First-principles data

According to r²SCAN, an O vacancy holding one H (charge 0; as H on metal; the missing O was bonded to 2 Ga and 1 Zn; nearest metals Ga at 1.9 Å, Ga at 2.1 Å, Zn at 2.5 Å, Zn at 2.8 Å and Zn at 2.8 Å) in a-GaZnO (Ga:Zn = 1:5) (remark: not checked against measurements; a learned potential made the glass; it may ionize in a larger cell; this form is never the stable one in HSE06) has a root-mean-square width of the entire electron spin resonance spectrum arising from indium, gallium and hydrogen hyperfine interactions of 0.7 mT, an overall ESR hyperfine broadening from In, Ga and H nuclei (standard deviation σ, single dominant nucleus excluded) of 0.5 mT and an unpaired-spin participation ratio relative to the cell size (about 150 atoms) of 0.055.
At the r²SCAN level, MgF2 [P42/mnm] (rutile-type structure, in tension along [001], other stresses relaxed) shows a d(Mg–F) of the most stretched bond at tensile strain ε = 12.5% of 2.103 Å, a d(Mg–F) of the most stretched bond at tensile strain ε = 15% of 2.130 Å and a d(Mg–F) of the most stretched bond at tensile strain ε = 17.5% of 2.158 Å.
At the r2SCAN-D4/SMD//B3LYP-D4 level, the aqueous oxidation of the Si-H bond of SiH(GeH3)2-H (a SiGe cluster model) by H2O2 with F⁻ (3 extra explicit H2O, preassociated etchant at 1 mol/L, multistep oxidation) (remark: this method missed its lab check; the change with temperature is unreliable) shows a log10 of the per-bond transition state theory rate in s⁻¹ at 80 °C with 1 M preformed etchant complex of -0.4.
At the r²SCAN level, copper on the boron site in BN [No. 216] (charge state -1, 1 unpaired electron) (remark: rough, as its electronic state depends on the k-points; the force constants are rough) shows an on-site force constant of Cu along the softest direction of 18.7 eV/Å², a middle eigenvalue of the on-site force-constant matrix of Cu of 30.8 eV/Å² and a largest eigenvalue of the on-site force-constant matrix of Cu of 30.9 eV/Å².
At the DD-r2SCAN level, N on O's site next to a vacancy of O in monoclinic HfO2 [P21/c] (on the O site with 4 Hf neighbours at a mean 2.20 Å and the O site with 4 Hf neighbours at a mean 2.20 Å, net spin 0 μB at charge -1 and 1 μB at charge -2, in a metastable form at charge -2) (remark: the pair isn't bound at some charges; from an extrapolated curve; such values missed their lab check) shows a relaxation energy in charge state -2, from the equilibrium geometry of charge state -1 of 0.74 eV and a Huang–Rhys factor on the q = -2 potential energy surface, starting from the q = -1 structure of 19.
According to PBEsol, a supported Mg_2 cluster on SiC(0001) (4H polytype, one terminal H on every top Si site) (most stable cluster geometry obtained, surface reaction not included) (remark: the same calculation in r2SCAN+rVV10 missed its lab check) has a binding energy per atom relative to isolated adatoms (positive = bound) of 0.11 eV, a detachment energy of one atom to an isolated adatom of 0.22 eV, an E/atom above the bulk metal of 1.55 eV and an E_b/n relative to isolated gas-phase atoms (positive = bound) of 0.17 eV.
According to r2SCAN-D4/SMD//B3LYP-D4, Si–O bond cleavage by aqueous HF2⁻ in the low-k organosilicate cluster model Si(CH3)(OH)2-OSiH3 (with 6 extra explicit water molecules and 1 M etchant, via an associative route) (remark: this method missed its lab check) has a ΔG‡(25 °C, largest rise from reactants or any earlier minimum) of 58.2 kJ mol⁻¹ and a log10 of the per-bond transition state theory rate in s⁻¹ at 25 °C in 1 M etchant of 2.6.
According to PBE0-D3(BJ)//ωB97X-D3(BJ), the encounter complex in the gas-phase protolytic reaction of Ga(C2H5)3 with CH3SH yielding Ga(C2H5)2(CH3S) and C2H6 (singlet spin state) (remark: not checked against measurements) has a relative enthalpy ΔH at 298 K (isolated reactants taken as zero) of -48.8 kJ mol⁻¹.